Computed values

hydrogen-terminated (111) diamond surface; VASP (PBE) (remark: counted from the hydrogen-terminated face); added surface stress: 0.000 N/m
tetragonal In2BaSiTe6 [I422, no. 97]; r2SCAN+rVV10; volume: 37.0 Å³/atom